Task: estimate the r2SCAN with semicore states result for an In atom (bonded to 5 O at 2.04 to 2.57 Å) in a-InGaO (In:Ga = 3:1) (defect-free, melt-quenched sample 4) (remark: such values missed their lab check, which had only other elements; a learned potential made the glass; the sign means little, as η is near 1).
Answer: ¹¹⁵In quadrupolar coupling constant C_Q 383 MHz

Q: What does r2SCAN+rVV10 give for one NO molecule in hydrogenated amorphous silicon carbide (a-SiC:H, 42 at.% H, Si40C44H60 cell) (most favorable site in one cell, center to nearest glass atom 2.46 Å before insertion, shortest contact after insertion 2.46 Å for O–H) (remark: not checked against measurements; the glass is a bond-switching model; the search can miss sites where the gas takes an electron or reacts)?
A: The solution energy (relative to the free gas, negative if bound) is -0.31 eV and the zero-point correction to the dissolution energy is 0.03 eV.

Q: What does RPBE give for the Σ29 (423)[11-2] symmetric tilt grain boundary in rock-salt TiN (remark: not checked against measurements)?
A: The work of separation is 2.39 J/m2.

Q: What does r2SCAN ΔSCF on r2SCAN+rVV10 geometries give for a surface Mo atom (bonded to 2 N; 0.4 Å below the surface's top heavy atom; one of 8 alike) of adsorbate-free β-Mo2N(001) (remark: its lab check passed, but had no case like this; its calibration, in a metal, may not carry over)?
A: The Mo 3d5/2 core-level binding energy relative to EF (calibrated against one experimental peak) is 228.13 eV.

Q: What does scalar-relativistic r2SCAN give for an isolated pair of neutral He and Mo atoms (lowest electronic state found)?
A: The highest occupied molecular orbital (HOMO) energy at r = 0.3 Å is -4.35 eV, the highest occupied molecular orbital (HOMO) energy at r = 0.35 Å is -4.20 eV, the highest occupied molecular orbital (HOMO) energy at r = 0.4 Å is -4.14 eV, the highest occupied molecular orbital (HOMO) energy at r = 0.45 Å is -4.46 eV, the highest occupied molecular orbital (HOMO) energy at r = 0.5 Å is -4.40 eV and the highest occupied molecular orbital (HOMO) energy at r = 0.6 Å is -4.16 eV.

Task: estimate the r2SCAN result for an N dangling bond (backed by three Ga) with O in place of the N near the interface of Al2O3 on GaN(0001) (1.3 Å into the GaN from interface 2, the N face, (000-1), of GaN against Al2O3) (remark: one site in one model; shallow levels aren't counted).
Answer: equilibrium defect charge state across the full band gap of GaN 0.00 e

Q: What does G0W0@r2SCAN + r2SCAN relaxation energies give for the Al(Si) defect in β-Si3N4 (remark: the host's gap may be too narrow; not converged with the cell's size; not checked against measurements)?
A: The (-1/0) CTL above the VBM is 0.67 eV.

Task: estimate the ωB97M-V/SMD//B3LYP-D4 result for the second intermediate in Ge–Sn bond cleavage of Ge(OH)3-SnH3 (GeSn cluster model) by HF in water (3 further explicit waters, etchant at 1 mol/L, associative path; at this point: with the bond broken and a new group on the center).
Answer: IAO charge on the central Ge atom 1.87 e, IAO charge q(Sn) of the leaving atom -0.13 e and Wiberg bond index (WBI) for the new Ge-F bond 0.64

Q: What does r2SCAN+rVV10 give for the F(i) defect in greenockite (CdS)?
A: The nearest-neighbour distance dNN of F (neighbour: S), charge +1 is 1.69 angstrom.

Q: What does rev-vdW-DF2//r2SCAN+rVV10 give for the reaction WCl5 → WCl5* (between the inhibitors) at a full inhibitor layer of butanethiol (bound by BuSH → C4H9* + S* + ½ H2; 2.7 per nm²) on bare W(110) (1.48 nm² cell) (remark: not checked against measurements; the adsorbed precursor is ionized, so this holds only at about one per cell; the inhibitors move aside, over an unknown barrier; the top may be a constrained point on the way into the layer)?
A: The reaction barrier from the adsorbed state is 0.31 eV.

Q: What does r2SCAN+rVV10//rev-vdW-DF2 give for SiHCl2 adsorbed on a NiSi(111) surface terminated by nickel and silicon and already carrying 1.9 cyclopentadienyl ligands per square nanometer (cell cross-section 1.54 nm^2) (remark: the same calculation in rev-vdW-DF2 missed its lab check on clean surfaces; the clean surface's cell may differ in width)?
A: The ΔE_ads relative to the clean surface (positive = weaker adsorption) is -0.17 eV.

Task: estimate the r2SCAN result for the Frank partial of vacancy type in Si (Fd-3m) (b = 1/3⟨111⟩, line direction ⟨110⟩, stacking fault on (111), lowest-energy core structure found, dislocation dipole array with core separation 16 Å) (remark: not checked against measurements).
Answer: prelogarithmic energy factor 0.439 eV/Å and excess volume per unit length, mean of two unlike cores 2.8 Å³/Å

Task: estimate the HSE06 result for the (Ti(Al) + C(N)) complex in wurtzite AlN (P63mc) (lowest formation energy configuration for each q) (remark: not checked against measurements).
Answer: relaxation volume in charge state -1 with the Fermi level at the valence band maximum 8.8 Å3, relaxation volume ΔV_rel of the -1 charge state, Fermi energy at the conduction band edge 1.8 Å3, dE_f/dε_∥ ((001) biaxial strain, tension positive, charge state -1, EF = E_VBM) -318 meV/%, minimum ∂E_form/∂ε over orientations, uniaxial tension along [100] with lateral relaxation, charge state -1, Fermi level at Ev -129 meV/% and maximum strain derivative of the defect formation energy over orientations, uniaxial tension along [100], charge state -1, Fermi level at the VBM -105 meV/%

Q: What does HSE06 + one-dimensional multiphonon theory give for the Pt(Hf) defect in ordered Hf0.5Zr0.5O2 (Pc) (total spin moment of 1 μB in the -1 charge state and 0 μB in the -2 charge state, with a metastable structure in the -2 charge state) (remark: one vibration describes it poorly; such values missed their lab check badly, and real capture can be far faster)?
A: The σn (direct multiphonon, 300 K, q = -1) is 3.4e-19 cm², the σn (direct multiphonon, 150 K, q = -1) is 2.6e-20 cm², the σn (direct multiphonon, 450 K, q = -1) is 1.9e-18 cm², the direct multiphonon electron capture coefficient at 300 K for the defect in charge state -1 is 3e-12 cm³/s and the activation energy of the electron capture cross-section near 300 K, charge state -1 is 0.11 eV.

Q: What does HSE06 give for the Cr(In) defect in ordered In0.125Al0.875N (Cm) (ordered alloy) (remark: less sure for a partly filled d or f shell; a charge may not be stable; the host's gap may be too narrow; this method missed its lab check)?
A: The (+1/+2) CTL above the VBM is 0.09 eV and the (+1/+2) CTL below the CBM is 4.46 eV.

Task: estimate the rev-vdW-DF2//r2SCAN+rVV10 result for WOCl4 adsorbed on hydroxylated anatase TiO2(001), with 4.7 terminal OH per nm² (coverage 0.78 per nm², intact) (remark: not checked against measurements; the real surface's reconstruction is left out).
Answer: adsorption energy, defined as E(adsorbate/surface) − E(surface) − E(free adsorbate) -0.81 eV

Task: estimate the HSE06 (relaxed in HSE06) result for interstitial molecular H2 in amorphous In-Ga-Zn-O with In:Ga:Zn of 2:1:1 (averaged over void-adjacent sites) (remark: a learned potential made the glass; not checked against measurements).
Answer: lowest elementary-step barrier from H2 to a metal-bound hydrogen atom and a hydroxyl group in the 0 charge state 0.53 eV and lowest Em (single H2 hop, q = 0) 0.97 eV

Q: What does CCSD(T)//ωB97X-D3(BJ) give for electron-impact dissociative attachment of OsOF gas forming OsO and F⁻ (remark: not checked against measurements; some of this molecule's thresholds have a large triples correction; a ground state's spin is unsure; lacks the spin-orbit correction)?
A: The thermochemical threshold at 0 K is 2.21 eV.

Task: estimate the r2SCAN result for O on C's site at the 90° Shockley partial in C (Fd-3m) (Burgers vector 1/6⟨112⟩, line along ⟨110⟩, glide plane (111), core structure: glide set, with the double-period reconstruction, one defect per 10.1 Å of line) (remark: not checked against measurements).
Answer: charge transition level ε(+1/0) at the dislocation core, relative to the bulk VBM 0.65 eV, charge transition level ε(0/-1) at the dislocation core, relative to the bulk VBM 2.57 eV, +1/0 charge-state transition energy in the bulk crystal, away from the dislocation, referenced to the bulk valence band edge 1.48 eV and 0/-1 charge-state transition energy in the bulk crystal, away from the dislocation, referenced to the bulk valence band edge 3.55 eV

Task: estimate the RPBE result for pseudomorphic Hf on bare TiN(100) (remark: the same calculation in r2SCAN+rVV10 missed its lab check on wetting).
Answer: incremental formation energy per atom of layer 1 vs. unstrained bulk metal (negative values indicate wetting) 0.40 eV, energy per atom to add ML 2, referenced to strain-free bulk metal 0.05 eV, energy per atom to add ML 3, referenced to strain-free bulk metal 0.12 eV, Δγ for the first monolayer, bulk-metal reference 0.72 J/m2 and first-layer binding energy per atom with respect to isolated gas-phase atoms (positive if bound) 5.49 eV

Task: estimate the transition-state theory on optB88-vdW//r2SCAN+rVV10 result for the reaction BuPO3H2 → C4H10O3P* + H* (by C-H scission; BuPO3H2 = butylphosphonic acid) on Cu(111) (clean surface) (A = 1.48 nm², P = 10 Pa) (remark: r2SCAN+rVV10 missed its lab check on sticking probabilities; assumes that the H is carried off; with estimated vibrations).
Answer: log10 of the net rate per site in s⁻¹ at 150 °C, ignoring competing reactions -6.4, log10 of the net rate per site in s⁻¹ at 250 °C, ignoring competing reactions -5.4, log10 of the net rate per site in s⁻¹ at 350 °C, ignoring competing reactions -4.7 and log10 of the net rate per site in s⁻¹ at 450 °C, ignoring competing reactions -4.2

Q: What does LAK on r2SCAN geometries give for an In atom (bonded to 5 O at 2.09 to 2.30 Å) in amorphous In-Ga-Zn oxide (In:Ga:Zn = 3:1:1) (defect-free, quenched sample 3) (remark: such values missed their lab check, which had only other elements; a learned potential made the glass)?
A: The ¹¹⁵In quadrupolar coupling constant C_Q is 127 MHz.

Task: estimate the HISS result for substitutional Ti on an In site near the amorphous HfO2/amorphous In2O3 interface (at a depth of 3.0 Å in amorphous In2O3 from interface 1) (remark: one site in one model; a metastable level in HSE06; the glass itself may hold the carrier; the same calculation in HSE06 missed its lab check).
Answer: (+3/+2) charge transition level above the VBM of amorphous In2O3 2.51 eV

Q: What does RPBE ΔSCF on r2SCAN+rVV10 geometries give for an O atom (bonded to O, and to 2 Rh of the surface) of intact adsorbed O2 on bare Rh(111) slab (surface coverage 1.01 nm⁻²)?
A: The O 1s core-level binding energy relative to EF (calibrated against one experimental peak) is 531.34 eV.